DFT results

When the etch step (*O)3Si(OH) + HBr(g) → (*O)3SiBr + H2O(g) (HBr replacing OH) on amorphous SiO2 with 4.1 OH per nm² (at a site where one Si atom starts bonded to O at 1.59, O at 1.61, O at 1.64, O at 1.65 Å, 1.45 nm² cell) is calculated with transition-state theory on ωB97M-V//r2SCAN+rVV10 with a CCSD(T) cluster correction (remark: r2SCAN+rVV10 missed its lab check on barriers; a lower path may exist; one patch of a glass that a learned potential made; one site of one small amorphous model; the surface is metastable, as it has a lower form), the log10 of the rate of crossing the barrier in s⁻¹ (from the gas at 1 Torr, per free site, 25 °C) is -17.0, the log10 of the rate of crossing the barrier in s⁻¹ (from the gas at 1 Torr, per free site, 250 °C) is -8.6, the log10 of the rate of crossing the barrier in s⁻¹ (from the gas at 1 Torr, per free site, 600 °C) is -4.0, the log10 of the rate constant of crossing the barrier in s⁻¹ (from the adsorbed state, 25 °C) is -12.1, the log10 of the rate constant of crossing the barrier in s⁻¹ (from the adsorbed state, 250 °C) is -1.3 and the log10 of the rate constant of crossing the barrier in s⁻¹ (from the adsorbed state, 600 °C) is 4.4.
We ran transition-state theory on HSE06-D3(BJ)//r2SCAN+rVV10 with a CCSD(T) cluster correction on the etch step (*Si)(*SiH)2SiH + CF2(g) → (*Si)(*SiH)SiH-CF2-*SiH (CF2 inserting into the Si-Si chain bond) on Si(110), with one H on each top Si atom (1.25 nm² cell) (remark: r2SCAN+rVV10 missed its lab check on barriers) and found that its log10 of the rate of crossing the barrier in s⁻¹ (from the gas at 1 Torr, per free site, 25 °C) is -12.1, its log10 of the rate of crossing the barrier in s⁻¹ (from the gas at 1 Torr, per free site, 250 °C) is -6.4, its log10 of the rate of crossing the barrier in s⁻¹ (from the gas at 1 Torr, per free site, 600 °C) is -3.2 and its log10 of the rate constant of crossing the barrier in s⁻¹ (from the adsorbed state, 25 °C) is -3.3.
We ran transition-state theory on HSE06-D3(BJ)//r2SCAN+rVV10 on the reaction GeH4(g) + Cl* → H* + GeH3Cl(g) (exchange with a surface group; the two bonds swap partners) at a surface Ge atom next to Ge on (2×1) phase of Cl-covered Si(001) (2.36 nm² surface cell) (remark: not checked against measurements) and found that its log10 of the rate of crossing the barrier in s⁻¹ (from the gas at 1 Torr, per free site, 400 °C) is -6.7, its log10 of the rate of crossing the barrier in s⁻¹ (from the gas at 1 Torr, per free site, 600 °C) is -4.4, its log10 of the rate of crossing the barrier in s⁻¹ (from the gas at 1 Torr, per free site, 800 °C) is -3.0 and its log10 of the rate of crossing the barrier in s⁻¹ (from the gas at 1 Torr, per free site, 1000 °C) is -2.0.